DFT results

crystal; space group; case; functional; remark; result
BeZnSe2; R3m; +1% biaxial strain in the (0001) plane; WC; -; "total energy per atom referenced to zero strain 1.532 meV/atom; mean in-plane stress (negative in compression) 1.427 GPa"
cubic MgO; #225; +2% equibiaxial strain in (111); PET-OMAD-S (machine-learned potential); -; "total energy per atom referenced to zero strain 8.817 meV/atom; mean in-plane stress (negative in compression) 7.188 GPa"
zinc-blende CdS; F-43m; -1.5% biaxial strain in the (111) plane; Stillinger-Weber (force field); -; "total energy per atom referenced to zero strain 4.961 meV/atom; mean in-plane stress (negative in compression) -2.178 GPa"
zincblende ZnS; #216; uniaxially strained by +1% along [111], zero transverse strain; Stillinger-Weber (force field); -; "total energy per atom referenced to zero strain 0.638 meV/atom; uniaxial tensile stress (negative in compression) 1.057 GPa"
tetragonal GeSi3; #115; +3.6% equibiaxial strain in (110); r2SCAN meta-GGA; -; "total energy per atom referenced to zero strain 27.08 meV/atom; mean in-plane stress (negative in compression) 5.616 GPa"
wurtzite ZnO; #186; ε_biax = +1% in the (0001) plane, all other strains zero; DFT (PBEsol); -; "total energy per atom referenced to zero strain 1.435 meV/atom; mean in-plane stress (negative in compression) 3.193 GPa"
TaNi2; I4/mmm; +1% uniaxial strain along [110]; EAM (force field); doubtful: it relaxed to a cell whose proportions differ from the given one's by over 8%; "total energy per atom referenced to zero strain 0.607 meV/atom; uniaxial tensile stress (negative in compression) 1.605 GPa"
GaBAs2; R3m; -1.5% uniaxial strain along [0001]; PET-OMat-S (machine-learned potential); -; "total energy per atom referenced to zero strain 2.381 meV/atom; uniaxial tensile stress (negative in compression) -2.647 GPa"
O3-NaScO2; -; ε_biax = +2% in the (0001) plane, all other strains zero; PET-OMat-S (machine-learned potential); -; "total energy per atom referenced to zero strain 9.344 meV/atom; mean in-plane stress (negative in compression) 5.968 GPa"
beta-SiC; -; uniaxial strain ε = +4.5% along [111]; r2SCAN meta-GGA; -; "total energy per atom referenced to zero strain 34.19 meV/atom; uniaxial tensile stress (negative in compression) 22.71 GPa"
WC-type NbN; -; uniaxially strained by +2% along [11-20], zero transverse strain; CHGNet 0.3.0 (machine-learned potential); -; "total energy per atom referenced to zero strain 6.901 meV/atom; uniaxial tensile stress (negative in compression) 8.518 GPa"
ThCr2Si2-type BaCu2S2; -; +3% equibiaxial strain in (001); PET-OMat-S+D3(BJ) (machine-learned potential); -; "total energy per atom referenced to zero strain 12.35 meV/atom; mean in-plane stress (negative in compression) 3.365 GPa"